Calculations on a gallium-vacancy complex (Ga_{Ge}–V_{Ge}) in Ge (at the measured lattice, charge -2, spin 1/2, about Cs symmetry, nucleus: Ge with 4 Ge at 2.45 to 2.48 Å, 4.29 Å from the atom with the most spin, mean of 2 alike) with HSE06 (remark: probably depends on the cell's size; sensitive to the k-mesh; the isotropic part lacks core polarization) yield a ⁷³Ge A-tensor principal component with the smallest absolute value of -3.10 MHz, a ⁷³Ge principal hyperfine coupling constant of intermediate magnitude of -3.20 MHz and a principal component of A(⁷³Ge) with the largest absolute value of -6.92 MHz.